DFT results

Compound, Space group, Method, Result
La2Sc2Si2B, I4/mmm, r2SCAN, density 4.34 g/cm³; energy above competing phases 142 meV/atom; cohesive energy 5.12 eV/atom; states at Fermi level 0.45 per eV per atom
Cu2MoTe4, I-42m, r2SCAN, shear modulus 13 GPa; Young's modulus 33 GPa
AsRbTe2Y2, P63/mmc, r2SCAN+rVV10, formation energy -1.68 eV per atom
AsB3P2, P3m1, r2SCAN+rVV10, volume 12.3 Å³ per atom
Ga2Ge2Li2Se3Si8, P-3m1, r2SCAN+rVV10, formation energy -0.37 eV per atom
B2LaO6Sc, P21/m, HSE06, calculated band gap 6.00 eV
CsGa4Ge2Pt, P4/mmm, r2SCAN, bulk modulus 37 GPa
KSi18C18H12Br, P312, r2SCAN, bulk modulus 52 GPa